formula & symmetry & case & functional & remark & result \\
\hline
amorphous indium gallium oxide with an atomic In:Ga ratio of 1:5 & - & Ga atom (neighbours O at 1.84, 1.85, 1.90 and 2.28 Å; H at 1.59 Å; nearest metal Ga at 2.99 Å; 1.59 Å from the defect) at an O vacancy holding one H (charge +1; as H on metal; the missing O was bonded to 3 Ga; nearest metals Ga at 1.8 Å, Ga at 2.0 Å, Ga at 2.1 Å, Ga at 3.1 Å and Ga at 3.6 Å) & HSE06 ΔSCF on r2SCAN geometries & not checked against measurements; a learned potential made the glass; without the cell's charged background, about 0.2 eV higher per unit of positive charge & Ga 2p binding energy relative to the average for gallium in the defect-free film -0.44 eV \\
F/GaN(10$\bar{1}$0) with 2.0 F atoms nm⁻² adsorbed on the originally clean surface & - & reaction HF(g) → F(surface) + 1/2 H2(g), 0.99 nm² surface cell & r2SCAN+rVV10 & not checked against measurements & mean energy change of the reaction on going from zero to this coverage -0.39 eV \\
anatase TiO2 with 2 In for Ti and 1 W for Ti in 16 formula units & - & lowest arrangement found, stress-free, space group C2, the ideal anatase cell's axes a ≤ b & r2SCAN+rVV10 & this method missed its lab check; the cell is polar, so this may be a frozen ferroelectric's response & soft-mode frequency (E ∥ a) 243 cm-1; wavenumber of the soft transverse optical phonon polarised along b 243 cm-1; soft-mode frequency (E ∥ c) 324 cm-1; fractional soft-mode contribution to ε$_{ion}$ along a 0.21; relative contribution of the soft mode to the lattice dielectric constant along b 0.21; relative contribution of the soft mode to the lattice dielectric constant along c 0.30 \\
amorphous InGaZnO$_4$ surface model (OH coverage = 6.9 nm⁻²) & - & band of the Ga-O stretch of OH bonded to Ga (one mode per cell) at the reacting site after the step O-AlCl2* + H2O → O-AlCl(OH)* + HCl (earlier: AlCl3 monomer binds at O-H and loses Cl as HCl), cell area 1.2 nm² & PBEsol & not checked against measurements; one small patch, and a learned potential made the glass; the product may have lower forms & infrared intensity I$_⊥$ (per cell, field perpendicular to the surface plane) 11 km/mol \\
reaction intermediate of Si–O bond cleavage by OH⁻ ions in water for Si(CH$_3$)(OH)$_2$-OSiH$_3$, a molecular cluster representing low-k SiCOH & - & 4 further explicit waters, etchant at 1 mol/L, associative path; at this point: adduct & B3LYP-D4/C-PCM & - & d(Si–O) for the bond to the leaving group 1.862 angstrom \\
gaseous TeMe(SH) & - & name: methyl(sulfanyl)tellurium & G0W0@ωB97X-D3(BJ)//ωB97X-D3(BJ) & - & binding energy of occupied level 1, counted from the highest, with levels of like energy grouped 8.2 eV \\
low-cristobalite SiO$_2$(101) (single-silanol coverage: 4.9 nm⁻²) & - & band of the O-H stretch of OH bonded to Al (2 modes per cell) at the reacting site before the step Al-O-H* + Hf(NMe2)4 → Al-O-Hf(NMe2)3* + HNMe2 (earlier: AlMe3 monomer binds at O-H and loses Me as CH4, then H2O replaces the grafted group's Me with OH, releasing CH4 (twice)), cell area 1.6 nm² & rev-vdW-DF2 & - & mean bond length ⟨r⟩ of the stretching bonds 0.967 angstrom \\
reaction Ti(NH3)Cp2* → Ti(NH2)Cp2* + H* on N/Ti-terminated TiN(100) & - & - & RPBE//rev-vdW-DF2 & the barrier may be far too high, as the path may not begin at the reactant's lowest pose & activation barrier relative to the adsorbed reactant 0.72 eV \\
clean θ-TaN(0001) (Ta-terminated) & - & ordered monolayer of the phosphonic acid C12H27O3P (R-PO(OH)2 → RPO3H* + ½ H2, R = dodecyl), Γ = 3.36 molecules nm⁻², 1/cell & r2SCAN+rVV10 on rev-vdW-DF2 geometries & not checked against measurements; the uncoated surface has a lower, rebuilt form; a packing that reacted further is lower, so the layer may not last & per-molecule reaction energy ΔE$_r$ (from the uncoated surface and gaseous reactant, ΔE$_r$ < 0 favorable) -3.98 eV \\
bare (111)-oriented iridium surface & - & ordered monolayer of the phosphonic acid C6H7O3P (R-PO(OH)2 → RPO3* + H2, R = phenyl), Γ = 4.49 molecules nm⁻², 2/cell & rev-vdW-DF2 & - & average number of bonds to the surface 3 per molecule; average adsorbate–substrate bond length d(O–Ir) 2.06 angstrom \\
gas-phase reaction Hf(MeCp)2(CH3)2 + cyclo[NHSiH2NHSiH2] → Hf(NHSiH2NHSiH2(cyclo[C(CH3)CHCHCHCH]))(MeCp)(CH3)2 & - & second reactant: a molecular model of a silazane ring of two Si; surface modeled: silicon nitride & ωB97X-D3(BJ) & a structure keeps a stray imaginary mode & internuclear distance of the reacting Si–N bond in the second reactant 1.73 angstrom; BO_Mayer(Si–N) of the reacting bond in reactant 2 1.05; Hirshfeld charge q(Si) at the reaction centre of the second reactant 0.42 e \\
indium in place of an zirconium atom in amorphous Zr$_{41}$Si$_{11}$N$_{48}$ & - & mean value over the sites sampled & PBEsol on r2SCAN geometries & not checked against measurements; a learned potential made the glass & substitution energy relative to bulk In and bulk Zr 4.15 eV \\
a layer of atomic O on the Si-terminated Mo3Si(110) surface & - & 10.3 O atoms/nm² & BEEF-vdW on rescaled rev-vdW-DF2 geometries & the same calculation in rev-vdW-DF2 missed its lab check on pure metals & layer adsorption energy per O atom, referenced to H$_2$O(g) minus H$_2$(g), exothermic negative -0.67 eV \\
H$_2$(ads) on Rh(111) at a preadsorbed hfac coverage of 1.9 nm⁻² & - & 1.57 nm² cell, hfac: hexafluoroacetylacetonate & RPBE//rev-vdW-DF2 & the same calculation in rev-vdW-DF2 missed its lab check on clean surfaces & adsorption energy E$_{ads}$ (negative = bound) -0.03 eV \\
Zn$_4$SeS$_3$ & P$\bar{4}$3m & substitutional P impurity at the Se site (P$_{\mathrm{Se}}$), ordered phase of the alloy & DD-RSH-CAM & - & distance between P and its nearest neighbor S in the +3 charge state 2.13 angstrom; distance of the P atom from the lattice site, charge +3 1.61 angstrom; distance between P and its nearest neighbor S in the +1 charge state 2.20 angstrom; distance of the P atom from the lattice site, charge +1 0.87 angstrom; distance between P and its nearest neighbor Zn in the 0 charge state 2.35 angstrom; distance of the P atom from the lattice site, charge 0 0.04 angstrom \\
GaAlSb2 & P-4m2 & Bi on Ga's site, an ordered alloy, with the pure elements as reservoirs & rev-vdW-DF2 with HSE06 band edges & not checked against measurements & formation energy (E$_F$ = E$_g$/2) 1.64 eV; q minimizing the formation energy E$_f$(q) at E$_F$ = E$_g$/2 above the VBM 0.00 e \\
amorphous indium gallium oxide with an atomic In:Ga ratio of 1:1 & - & O atom (bonded to 1 In and 2 Ga; 3.71 Å from the defect) at interstitial H (charge -1; as a hydroxyl; nearest metals In at 2.4 Å, Ga at 2.6 Å, In at 2.8 Å, Ga at 3.1 Å and Ga at 3.3 Å) & HSE06 on r2SCAN geometries & such values missed their lab check; a learned potential made the glass; metals trap two of the electrons, and in HSE06 such forms are almost never as stable as charge +1 & ¹⁷O quadrupole coupling constant (C_Q) 5.23 MHz \\
NbP & I41md & free-standing 0.66 nm thick (112) film, 6 atomic layers, unlike faces with the top one Nb-terminated, with 3.4 O atoms/nm² adsorbed in an ordered layer on the top face, 300 K, current along [1-10] & RPBE on rescaled r2SCAN geometries & not checked against measurements & G$_{ball}$/W (ΔE$_F$ = -0.2 eV) 1.80 G₀/nm; G$_{ball}$/W (ΔE$_F$ = -0.1 eV) 1.82 G₀/nm; G$_{ball}$/W (ΔE$_F$ = +0.1 eV) 2.06 G₀/nm; G$_{ball}$/W (ΔE$_F$ = +0.2 eV) 2.60 G₀/nm \\
bare (001) surface of monoclinic HfO$_2$ & - & surface O atom (bonded to 2 Hf, and to Ga of the adsorbate; 0.3 Å below the adsorbate-free surface's top heavy atom) beside intact adsorbed GaMe3, θ = 0.95 nm⁻² & r2SCAN+rVV10 & the surface is metastable, as it has a lower form & smallest bonded O–Hf distance 2.00 angstrom; distance from O to its farthest bonded Hf neighbor 2.36 angstrom; O–Ga bond length to the adsorbate 1.96 angstrom \\
amorphous In-Zn oxide (In:Zn = 2:1) & - & O atom (bonded to 3 In and 1 Zn; 2.90 Å from the defect) at an O vacancy (charge 0; the missing O was bonded to 3 In; nearest metals In at 1.7 Å, In at 2.1 Å, In at 3.4 Å, In at 3.6 Å and In at 3.8 Å) & r²SCAN & such values missed their lab check; a learned potential made the glass; it may ionize in a larger cell & ¹⁷O quadrupole coupling constant (C_Q) 2.99 MHz; EFG tensor asymmetry 0.42 \\
Si2N2O & Cmc21 & C on N's site next to N on O's site, charge -1, spin 1/2, about C1 symmetry, nucleus: Si with 1 O at 1.63 Å, 2 N at 1.72 to 1.74 Å and 1 C at 1.79 Å, 1.79 Å from the atom with the most spin & HSE06 & the isotropic part lacks core polarization & ²⁹Si A-tensor principal component of least magnitude 34.4 MHz; ²⁹Si hyperfine parameter A$_2$ (principal values ordered by magnitude) 38.8 MHz; largest-magnitude principal value of the ²⁹Si hyperfine tensor 39.9 MHz \\
clean MgO(100) & - & band of the antisymmetric deformation of CH3 bonded to N (mixed with the antisymmetric deformation of CH3 bonded to Si; 4 modes per cell) at the reacting site after the step SiMe3(NMe2) → SiMe3* + NMe2*, cell area 1.4 nm² & r2SCAN+rVV10 & not checked against measurements; the product may have lower forms & infrared intensity I$_⊥$ (per cell, field perpendicular to the surface plane) 3.5 km/mol \\
breaking of the Si-O bond in a cluster model of SiO$_2$, SiF$_3$-OSiH$_3$, on reaction with HF in the aqueous phase & - & associative attack at 1 molar etchant, with 4 more water molecules included explicitly & r2SCAN-D4/SMD//B3LYP-D4 & this method missed its lab check & G$_{rel}$ of the product complex (25 °C, reference: infinitely separated reactants) -8.9 kJ/mol \\
surface reaction CH$_3$OH(ads) + F(ads) → CH$_3$O(ads) + HF(ads) on Mo(321) bearing 10.8 preadsorbed F per nm² & - & surface cell area 1.11 nm² & RPBE//rev-vdW-DF2 & - & energy barrier measured from the isolated adsorbed reactants 0.36 eV; reverse activation energy relative to the separately adsorbed products 0.47 eV \\